Calculated properties

crystal, system, method, remark, Ga 1s XPS binding energy shift (initial-state approximation) referenced to the mean of all Ga sites in the defect-free film [eV], initial-state ΔBE(Ga 1s) vs. the same atom without the defect [eV]
amorphous In-Ga oxide (In:Ga = 1:2), "Ga atom (bonded to 5 O; to 4 O without the defect; 3.46 Å from the defect) at interstitial H (charge +1; as a hydroxyl; nearest metals Ga at 2.3 Å, Ga at 2.7 Å, In at 2.7 Å, Ga at 2.8 Å and Ga at 2.9 Å)", r2SCAN, "not checked against measurements; a learned potential made the glass; includes a lasting rearrangement of the glass; without the cell's charged background, about 0.2 eV higher per unit of positive charge; with the core hole its sign may differ", -0.12, -0.16